Computed values

formula	space group	theory	remark	result
RbBaP	F-43m	LDA	-	E_form -0.67 eV/atom
orthorhombic Co₂Ir₂NiAg	Amm2, #38	SevenNet-0 (machine-learned potential)	without LO-TO splitting	maximum zone-center phonon frequency (no LO-TO splitting) 231 cm^-1